At the DFT-r2SCAN level, perovskite CaRhO3 (Pnma) shows an average surface energy of the equilibrium crystal shape of 1.45 J/m^2, a flatness of the equilibrium crystal habit of 1.01, an elongation of the equilibrium crystal habit of 1.01, a sphericity of the Wulff shape of 0.96 and a formation energy at a particle size of 5 nm of -1.766 eV per atom.

At the DFT-r2SCAN level, Hf6O11F2 (P-1) shows an average surface energy of the equilibrium crystal shape of 0.52 J/m^2, a dominant facet family's share of the equilibrium crystal shape (ECS) area of 74 %, a flatness of the equilibrium crystal habit of 5.41, an elongation of the equilibrium crystal habit of 1.15, a sphericity of the Wulff shape of 0.56 and a formation energy at a particle size of 5 nm of -3.709 eV per atom.

At the DFT-r2SCAN level, PdO2 (C2/m) shows an average surface energy of the equilibrium crystal shape of 0.77 J/m^2, a dominant facet family's share of the equilibrium crystal shape (ECS) area of 39 %, a flatness of the equilibrium crystal habit of 3.81, an elongation of the equilibrium crystal habit of 1.26, a sphericity of the Wulff shape of 0.64 and a formation energy at a particle size of 5 nm of -0.331 eV per atom.

According to DFT-r2SCAN, TiGe$_{2}$O$_{4}$ (P4$_{2}$/mbc, No. 135) has an average surface energy of the equilibrium crystal shape of 0.41 J/m^2, a dominant facet family's share of the equilibrium crystal shape (ECS) area of 56 %, a flatness of the equilibrium crystal habit of 1, an elongation of the equilibrium crystal habit of 2.47, a sphericity of the Wulff shape of 0.84 and a formation energy at a particle size of 5 nm of -2.065 eV per atom.

At the r2SCAN+rVV10 level, copper indium diselenide (P4/m, No. 83) shows an average surface energy of the equilibrium crystal shape of 0.35 J/m^2, a dominant facet family's share of the equilibrium crystal shape (ECS) area of 44 %, a flatness of the equilibrium crystal habit of 1, an elongation of the equilibrium crystal habit of 1.65, a sphericity of the Wulff shape of 0.88 and a formation energy at a particle size of 5 nm of -0.356 eV per atom.

According to DFT-r2SCAN, Cu$_{3}$Ru$_{4}$NiH$_{2}$ (P3m1, No. 156) has an average surface energy of the equilibrium crystal shape of 0.56 J/m^2, a dominant facet family's share of the equilibrium crystal shape (ECS) area of 82 %, a flatness of the equilibrium crystal habit of 8.21, an elongation of the equilibrium crystal habit of 1 and a sphericity of the Wulff shape of 0.48.

At the DFT-r2SCAN level, InSi$_{24}$Sb$_{8}$ (P$\bar{3}$m1, No. 164) shows an average surface energy of the equilibrium crystal shape of 0.18 J/m^2, a dominant facet family's share of the equilibrium crystal shape (ECS) area of 82 %, a flatness of the equilibrium crystal habit of 8.71, an elongation of the equilibrium crystal habit of 1 and a sphericity of the Wulff shape of 0.47.

According to r2SCAN+rVV10, AuInTe2 (I-42d) (face: (0 0 1)) has an average surface energy of the equilibrium crystal shape of 0.33 J/m^2, a flatness of the equilibrium crystal habit of 1, an elongation of the equilibrium crystal habit of 1.3, a sphericity of the Wulff shape of 0.91, a formation energy at a particle size of 5 nm of -0.160 eV per atom and a proportion of the equilibrium crystal habit covered by {001} faces of 0.0 %.